Computed values

| crystal | space group | case | functional | remark | result |
|---|---|---|---|---|---|
| gas-phase reaction SeI2 + H2O → SeI(OH) + HI | - | - | transition-state theory on r2SCAN-D4//PBE0-D3(BJ) | not checked against measurements; the barrier from the reactants' complex may be much higher | log10 of the rate per molecule in s⁻¹ under 100 Pa of the co-reactant (200 °C) -9.1; log10 of the rate per molecule in s⁻¹ under 100 Pa of the co-reactant (300 °C) -7.1; log10 of the rate per molecule in s⁻¹ under 100 Pa of the co-reactant (400 °C) -5.6 |
| a-WO3 with 4.1 OH/nm² (W native oxide model) | - | reaction O-H* + HfCp2Cl2 → O-Hf(C5H5)Cl2* + CpH (HfCp2Cl2 = dichlorobis(cyclopentadienyl)hafnium), 1.46 nm² supercell | r2SCAN+rVV10 | not checked against measurements; one patch of a glass that a learned potential made | reaction energy (from the separated reactants to the adsorbed products) -0.67 eV; reaction energy (from the separated reactants to the separated products) -0.23 eV; desorption energy of the gaseous product 0.44 eV |
| α-cristobalite SiO2(101) slab terminated with NH2 at 4.9 groups/nm² | - | reaction aniline → NHPh* + H* (by N-H scission, opening one of the surface's Si-O bonds), lateral cell area 1.63 nm², under 10 Pa of gas | transition-state theory on optB88-vdW//r2SCAN+rVV10 | r2SCAN+rVV10 missed its lab check on sticking probabilities; the product can fall back, so it assumes a further step that takes 1 s; the slab has a lower form; the surface is metastable, as it has a lower form; with estimated vibrations | log10 of the net rate per site in s⁻¹, ignoring competing reactions (150 °C) -21.8; log10 of the net rate per site in s⁻¹, ignoring competing reactions (250 °C) -20.4; log10 of the net rate per site in s⁻¹, ignoring competing reactions (350 °C) -19.4; log10 of the net rate per site in s⁻¹, ignoring competing reactions (450 °C) -18.7 |
| Li-for-Zn substitution at the (10-10) 180° domain wall of wurtzite-structure ZnO | - | zigzag inversion domain boundary (IDB*), charge state q = -1, one defect per 101 Å² of wall | r2SCAN on r2SCAN+rVV10 geometries | not checked against measurements; uncorrected for its images' field, which can attract the wall | binding energy to the wall (positive if they attract) 0.066 eV; size of its energy difference between the two domains 0.000 eV |
| the reaction CNH* → CN* + H* on Si-terminated Mo5Si3(110) | - | - | rev-vdW-DF2 | this method missed its lab check | activation barrier from the adsorbed reactant 0.76 eV |
| polar orthorhombic (Pca21) HfO2 with Al on 6.25% of the cation sites and compensating vacancies on 1.56% of the O sites | - | (111) film at +1% biaxial strain, one quasi-random Hf30Al2O63 cell, lowest unconstrained path found for polarization reversal in 32 formula units | r2SCAN+rVV10 | - | volume per cation site (at the transition state) 33.19 Å³; calculated band gap (at the transition state) 4.54 eV |
| two-atom system of uncharged He and Mn in free space | - | lowest electronic state identified | scalar-relativistic r2SCAN | - | highest occupied orbital energy (2 Å apart) -4.01 eV; highest occupied orbital energy (2.2 Å apart) -4.13 eV; highest occupied orbital energy (2.4 Å apart) -4.24 eV; highest occupied orbital energy (2.6 Å apart) -4.33 eV; highest occupied orbital energy (2.8 Å apart) -4.40 eV; highest occupied orbital energy (3 Å apart) -4.45 eV |
| near-interface V_N, Si3N4 on the polar faces of Al0.25Ga0.75N | - | 3.4 Å into the amorphous Si3N4 from interface 1, the metal face, (0001), of Al0.25Ga0.75N against Si3N4, at a site bonded to 3 Si | hybrid DFT (HSE06) | one site in one model; includes a wider rearrangement of the stack; this method missed its lab check | transition level above valence band of amorphous Si3N4 (0/-1) 2.37 eV; transition level below conduction band of amorphous Si3N4 (0/-1) 2.07 eV |
| a 5-atom Rh cluster on graphene | - | unreacted with the surface | rev-vdW-DF2 | the same calculation in r2SCAN+rVV10 missed its lab check | energy of the heaped or upright form less the flat-lying form -0.81 eV |
| gas-phase dissociative ionization e⁻ + MoCl3(NCMe) → MoCl2(NCMe) + Cl⁺ + 2 e⁻ | - | NCMe: acetonitrile | ωB97M-V//ωB97X-D3(BJ) | not checked against measurements | thermochemical threshold energy at 0 K 16.11 eV |
| OSG (SiCOH) with one methyl group per Si atom (modeled as Si22C22O33H66) | - | one CH4 molecule, bottleneck geometry for a single cell: centre to nearest atom of the empty glass 1.76 Å, shortest guest–glass separation H···H 2.08 Å | r2SCAN+rVV10 | the glass is a bond-switching model; the gas only turns or shifts at the saddle; a lower path may be missing; the top is approximate, as no saddle converged | length of the hop over the barrier 0.1 Å; largest net move of an atom of the glass in the hop over the barrier 0.2 Å; barrier of that single hop from its shallower side (at coarser settings) 0.78 eV; barrier of that single hop from its deeper side (at coarser settings) 0.79 eV |
| nickel monoaluminide | Pm-3m, no. 221 | manganese-for-aluminum substitution | DFT (r2SCAN) | - | relaxation volume (216-site supercell) 1.3 Å³; distance from the defect atom to the nearest Ni atom 2.52 Å; Bader charge of the Mn defect atom 0.60 e; local magnetic moment of the Mn defect atom along the cell's 3.67 μB |
| amorphous multicomponent oxide with In, Ga and Zn cations in a mole ratio of 3:1:2 | - | O atom (neighbours Zn at 1.89 Å (which has 4 O), In at 2.06 Å (5 O), In at 2.14 Å (5 O), In at 2.52 Å (6 O); 3.4 Å from the defect) at an O vacancy (charge 0; the missing O was bonded to 2 In, 1 Ga and 1 Zn; nearest metals In at 1.5 Å, In at 1.7 Å, Ga at 2.3 Å, Zn at 2.9 Å and Ga at 3.4 Å) | LAK on r2SCAN geometries | such values missed their lab check; a learned potential made the glass; includes a lasting rearrangement of the glass; the sign means little, as η is near 1 | quadrupole coupling C_Q of ¹⁷O 2.10 MHz; field-gradient asymmetry η 0.98 |
| zinc blende gallium(III) antimonide | - | germanium-for-antimony substitution, q = -1, defect density 1×10²⁰ cm⁻³, without phonon-carrier scattering | PBEsol (partly with r2SCAN force constants) + T-matrix and Boltzmann transport | the same calculation in r2SCAN missed its lab check on dopants that give free carriers; the defect's scattering is probably a little low; the host's gap nearly or wholly closes in this functional | mean phonon-defect scattering rate from the force-constant change alone (0.5 THz) 0.0020 ns⁻¹; mean phonon-defect scattering rate from the force-constant change alone (1 THz) 0.15 ns⁻¹; mean phonon-defect scattering rate from the force-constant change alone (1.5 THz) 4.9 ns⁻¹; mean phonon-defect scattering rate from the force-constant change alone (2 THz) 2.4 ns⁻¹; mean phonon-defect scattering rate from the force-constant change alone (3 THz) 0.51 ns⁻¹ |
| amorphous InGaZnO4 | - | O atom (bonded to 3 Ga; 3.56 Å from the defect) at interstitial H (charge -1; as H on metal; nearest metals Zn at 1.6 Å, Zn at 1.7 Å, Ga at 2.5 Å, Ga at 2.8 Å and In at 3.5 Å) | LAK on r2SCAN geometries | such values missed their lab check; a learned potential made the glass; usually not the lowest form at this charge; includes a lasting rearrangement of the glass | quadrupole coupling C_Q of ¹⁷O 5.41 MHz |
| O vacancy in the near-interface region of crystalline monoclinic HfO2(001) on amorphous SiO2 | - | 6.0 Å into the amorphous SiO2 from interface 1, total charge +1, reaction: Si-H-Si → Si-Si + H on a nearby anion | DFT (r2SCAN) | one path at one site in one model; only H's modes are counted; not checked against measurements | zero-point correction to the forward barrier (with hydrogen) -0.087 eV; zero-point correction to the forward barrier (with deuterium) -0.062 eV; zero-point correction to the reverse barrier (with hydrogen) -0.149 eV; zero-point correction to the reverse barrier (with deuterium) -0.106 eV; zero-point correction to the reaction energy (with hydrogen) 0.062 eV; zero-point correction to the reaction energy (with deuterium) 0.044 eV |
| F-covered Si(100)-p(2×1) with all dimers doubly occupied (one F per dimer Si) | - | surface F atom (bonded to Si, and to Hf of the adsorbate; level with the adsorbate-free surface's top heavy atom) beside intact adsorbed HfCl4, coverage 0.85 × 10¹⁴ cm⁻² | r2SCAN on r2SCAN+rVV10 geometries | at best metastable, as a reacted form is lower | Bader charge of F (ground state) -0.88 e; Bader charge of F (with the core hole, counting its charge) -0.10 e |
| the gas-phase silylation CuI + SiH4 → Cu(SiH3) + HI | - | - | r2SCAN-D4//ωB97X-D3(BJ) | not checked against measurements | reaction enthalpy at 298 K 90.5 kJ/mol |
| bare alpha-Al2O3 (0001) | - | C atom (bonded to 3 H and C; C-C 1.49 Å) of intact adsorbed acetone, coverage 0.73 × 10¹⁴ cm⁻² | PBEsol ΔSCF on r2SCAN+rVV10 geometries | less sure, as electrons probably drifted into a level that the hole pulls down | core-level C 1s binding energy (from the vacuum level of the adsorbate-free surface, calibrated to one measured line) 291.66 eV |
| CO adsorbed at the Ni-terminated (100) face of δ-Ni2Si, with axes b < a < c | - | - | optB88-vdW//rev-vdW-DF2 | the same calculation in rev-vdW-DF2 missed its lab check on binding energies | harmonic free energy of adsorption at 10 Pa (200 °C) -0.65 eV; harmonic free energy of adsorption at 10 Pa (300 °C) -0.43 eV; harmonic free energy of adsorption at 10 Pa (400 °C) -0.20 eV |
| amorphous TiO2 with 4.1 OH per nm² | - | reaction O-H* + Hf(MeCp)2Me(OMe) → O-Hf(MeCp)2(OMe)* + CH4 (Hf(MeCp)2Me(OMe) = methoxo(methyl)bis(methylcyclopentadienyl)hafnium), 1.46 nm² cell | r2SCAN+rVV10 | one patch of a glass that a learned potential made | H-C distance at the transition state (a bond that the reaction forms) 1.49 Å; Hf-O distance at the transition state (a bond that the reaction forms) 2.23 Å; O-H distance at the transition state (a bond that the reaction breaks) 1.10 Å; Hf-C distance at the transition state (a bond that the reaction breaks) 2.51 Å; lower bound on the transition state's imaginary frequency 699 cm-1 |
| N at the Ir(111)/Ti(0001) coincidence interface | - | 1.02 nm² of interface per solute atom, supercell with 16:13 surface cells, rotation angle 13.9°, in-plane strains in Ti of 2.7% and 2.7% | DFT (PBEsol) | not checked against measurements; an idealized interface, with no sites tried inside the Ti; the interface's composition is only metastable; a lower structure may exist | segregation energy from an interstitial site in bulk Ir (negative if bound) (most stable site) -4.98 eV |
| a-Si3N4 surface bearing 4.3 NH2 groups and 4.3 NH groups per nm² | - | reaction [C5H7O2]* + RuCp2 → C5H5* + [C5H7O2]Ru(C5H5) (RuCp2 = bis(cyclopentadienyl)ruthenium) at a full inhibitor layer of acetylacetone (enol) (bound by Hacac + NH2* → C5H7O2* + NH3; 3.4 per nm²), less one molecule per cell,, 1.16 nm² supercell | optB88-vdW//r2SCAN+rVV10 | not checked against measurements; from a constrained structure, not a true saddle; its edge-sharing tetrahedra may be unusually reactive; one patch of a glass that a learned potential made; the slab has a lower form | transition-state energy (relative to the separated reactants) 4.67 eV; activation barrier (from the adsorbed state) 5.57 eV |
| gaseous Rh(SiH3) | - | name: (silyl)rhodium | ωB97M-V//ωB97X-D3(BJ) | not checked against measurements | vertical ionization energy 8.12 eV; adiabatic ionization energy (the cation is rearranged) 7.19 eV; vertical electron affinity 1.27 eV; adiabatic electron affinity 1.40 eV; anion vertical detachment energy 1.50 eV |
| aluminum interstitial in amorphous LaAlO3 | - | averaged over cells with only the lowest-energy site of each counted | HSE06 on r2SCAN geometries | not checked against measurements; a learned potential made the glass; a charge between them is left out, as it didn't stay on the guest | transition level above valence band (+3/+1) 4.25 eV |
| non-crystalline Ga-Zn oxide of metal composition Ga:Zn = 5:1 | - | O atom (bonded to 4 Ga; 2.90 Å from the defect) at an O vacancy (charge 0; the missing O was bonded to 3 Ga; nearest metals Ga at 1.6 Å, Ga at 1.6 Å, Ga at 2.3 Å, Ga at 3.3 Å and Ga at 3.7 Å) | DFT (r2SCAN) | not checked against measurements; a learned potential made the glass; with the core hole its sign may differ | initial-state O 1s binding-energy shift (relative to its element's mean in the defect-free film) 0.22 eV; initial-state O 1s binding-energy shift (relative to the same atom without the defect) -0.16 eV |
| Ta-doped polar orthorhombic (Pca2_1) HfO2 with Ta on 12.5% of the cation sites and compensating vacancies on 3.12% of the cation sites | - | fully relaxed, single Hf27Ta4O64 SQS | hybrid DFT (HSE06) | - | mean static permittivity (at fixed strain) 22.9; static permittivity along the long axis a (at fixed strain) 19.7; static permittivity along b (at fixed strain) 25.5; static permittivity along the polar axis c (at fixed strain) 23.6 |
| reaction RuO(EtCp)* → Ru(EtCp)* + O* on Ru(10-15) | - | - | rev-vdW-DF2 | this method puts whole depositions too far uphill | reaction energy (each species adsorbed separately) -0.81 eV |
| the reaction C2H6* → C2H5* + H* on Si-terminated C54-TiSi2(111) | - | - | RPBE//rev-vdW-DF2 | - | energy of the transition state relative to the gas-phase reactant 1.85 eV |
| electron-impact polar dissociation of NiBr gas to Br⁻ + Ni⁺ | - | - | ωB97M-V//ωB97X-D3(BJ) | not checked against measurements | thermochemical threshold energy at 0 K 7.72 eV |
| CF4 adsorbed on fluorinated monoclinic HfO2(001) with 7.6 bridging F per nm² | - | adsorbed as the whole molecule, 0.95 per square nanometre | rev-vdW-DF2//r2SCAN+rVV10 | not checked against measurements; one of several forms of this termination; the surface is metastable, as it has a lower form | adsorption energy (negative if bound) -0.24 eV |
| Ir atom occupying an W site in amorphous Ta40W35Si25 | - | averaged over sites | DFT (r2SCAN) | not checked against measurements; a learned potential made the glass; only 2 sites gave a value; sites were chosen for an easy hop of the host's atom | binding energy to a neighbouring W vacancy (positive if they attract) 0.23 eV; barrier to hop into a neighbouring W vacancy 1.34 eV; activation energy of the vacancy hop relative to W's own (barrier difference less binding) -0.44 eV |